First-principles data

formula & symmetry & system & method & remark & result \\
\hline
Co2Ni2InSb & P-6m2 & - & PBEsol+DMFT & not the ground state & largest lasting moment of a d shell in the paramagnet 0.695 μB; largest instantaneous moment of a d shell 1.525 μB; mass enhancement of the quasiparticles 2.229 \\
A15 Mo3Pt & Pm-3n & Au substituting for Pt, 1 in 8 & HSE12s & - & density of states within about 0.4 eV of the Fermi level 0.808 states/eV per atom \\
ScZrSi & P4/nmm & - & r2SCAN+rVV10 & - & density of states within about 0.2 eV of the Fermi level 0.648 states/eV per atom \\
HfAu5Zn4 & P4/mmm & - & HSE06 hybrid DFT & - & calculated band gap 0.00 eV \\
HfSn2S6 & P-3m1 & neutral lithium interstitial, 36-site supercell, all Δμ = 0 relative to the elemental phases & rev-vdW-DF2 & - & formation energy -1.80 eV \\
HfAgZn(10-10) surface & P-62m & film thickness 20.1 Å & BEEF-vdW & - & density of states within about 0.2 eV of the Fermi level 0.690 states/eV per atom \\
PdZrWSe6 & Cm & ultrathin sheet, 2L & r2SCAN+SOC & - & density of states within about 0.2 eV of the Fermi level 0.237 states/eV per atom \\
RbCaSb(100) surface & P4/nmm & film thickness 16.0 Å & HSE06 hybrid DFT & - & surface energy 0.43 J/m² \\
Zr2Ni2GaSb & I-42d & - & r2SCAN+rVV10 & doubtful & mean electron effective mass 0.65 electron masses \\
ScFeCo2Sb2 & Pmn2_1 & ruthenium replacing iron, 1-in-4 replacement & MACE-MPA-0 (machine-learned potential) & - & substitution energy 0.31 eV \\
Sr3CaFe4O12 & Amm2 & potassium replacing strontium (site 3 of 3), 1-in-6 replacement & GGA-PBEsol & - & mean distance from the doped site to its 12 nearest neighbours 2.694 Å \\
HfTa7C8 & P2/m & neutral tantalum vacancy (site 1 of 5), 32 atoms per supercell & GGA-PBEsol & - & density of states within about 0.4 eV of the Fermi level 0.286 states/eV per atom \\
Sc5Ir3 & P63/mcm & neutral Sc vacancy (8-fold site), 32-atom cell & r2SCAN meta-GGA & - & density of states within about 0.4 eV of the Fermi level 0.677 states/eV per atom \\
wurtzstannite CZGeS & - & silicon replacing sulfur (site 1 of 3), 1-in-16 replacement & GGA-PBEsol & - & substitution energy 2.43 eV \\
BaSrAgSb & F-43m & - & revPBE0 & - & calculated band gap 1.08 eV \\
Ti2Fe3As2 & R3m & - & PBEsol+SOC & - & calculated widest gap near the Fermi level 0.702 eV; calculated gap between filled and empty levels 0.702 eV \\